Simulation summary

HSE run on ZrPbSc₂O₆ [R3] (remark: without LO-TO splitting) finished: highest optical phonon frequency at Γ = 672 cm^-1
r²SCAN run on In2Ga2Sb3As [P3m1], +3% biaxial strain in the (0001) plane (remark: without LO-TO splitting) finished: highest optical phonon frequency at Γ = 211 cm^-1
PBEsol+SOC run on OsThH₆ [R3̄m], at 4 GPa (remark: without LO-TO splitting) finished: highest optical phonon frequency at Γ = 2062 cm^-1
PET-OMat-S (machine-learned potential) run on Sn3Ge2Si3 [P3m1] (remark: without LO-TO splitting) finished: highest optical phonon frequency at Γ = 354 cm^-1
MACE-MPA-0 (machine-learned potential) run on Al₆PdCa [P4/mmm], -2.4% biaxial strain in the (001) plane (remark: without LO-TO splitting) finished: highest optical phonon frequency at Γ = 362 cm^-1
HSE run on ZrNi2Si2 [I4/mmm], at 10 GPa (remark: without LO-TO splitting) finished: highest optical phonon frequency at Γ = 532 cm^-1
PET-MAD-S 1.6 (machine-learned potential) run on Rh2PtCu3 [Amm2], +2.25% shear strain between [100] and [010] (remark: without LO-TO splitting) finished: highest optical phonon frequency at Γ = 237 cm^-1
PET-OMAD-S (machine-learned potential) run on Ca2ZnY [P4mm] (remark: without LO-TO splitting) finished: highest optical phonon frequency at Γ = 160 cm^-1
PET-OMat-S (machine-learned potential) run on Zn₂HgMg₂Te₅ [R3m] (remark: without LO-TO splitting) finished: highest optical phonon frequency at Γ = 269 cm^-1
r²SCAN run on Ag2CdGeSe2Te2 [C2], +1% uniaxial strain along [010], other dimensions held (remark: without LO-TO splitting) finished: highest optical phonon frequency at Γ = 250 cm^-1
PET-MAD-S 1.6 (machine-learned potential) run on Au₂SrBa₄S₇O [Cm], +3% biaxial strain in the (100) plane (remark: without LO-TO splitting) finished: highest optical phonon frequency at Γ = 492 cm^-1
r²SCAN run on NiLuF₆ [R3̄], on the lattice of LuRhF6 (remark: doubtful; without LO-TO splitting) finished: highest optical phonon frequency at Γ = 589 cm^-1
HSE06+D3 run on CdPb₂I₆ [P3̄1m] (remark: without LO-TO splitting) finished: highest optical phonon frequency at Γ = 118 cm^-1
PET-OMAD-S (machine-learned potential) run on SnGeS₄ [I4̄] (remark: without LO-TO splitting) finished: highest optical phonon frequency at Γ = 383 cm^-1
GGA-PBEsol run on Pb₂Au₂LiNaTe₄ [P2] (remark: without LO-TO splitting) finished: highest optical phonon frequency at Γ = 270 cm^-1
r²SCAN run on Al₂InN₃ [P3m1], +1.5% biaxial strain in the (10-10) plane (remark: without LO-TO splitting) finished: highest optical phonon frequency at Γ = 821 cm^-1